1. Co (space group Fm-3m), kink on the close-packed B-type step (triangular microfacet) on the (111) surface, unreconstructed, from the vicinal (9 11 5) surface with kinks 6.1 Å apart and terraces 7.1 Å wide: r²SCAN+rVV10 on rescaled PBEsol geometries (remark: this method missed its lab check) kink formation energy 148 meV, mean distance between thermal kinks (estimated at 25 °C for independent kinks) 39 nm, mean distance between thermal kinks (estimated at 200 °C for independent kinks) 4.9 nm, mean distance between thermal kinks (estimated at 400 °C for independent kinks) 1.8 nm